Simulation summary

| Formula | Symmetry | Method | Largest atomic moment [μB] | Magnetisation [T] | Lead of parallel spins over the best other order [meV per magnetic atom] |
|---|---|---|---|---|---|
| Cr1 F6 Xe1 | P2₁/c, No. 14 | r2SCAN+U+rVV10 | 1.56 | 0.00 | -2 |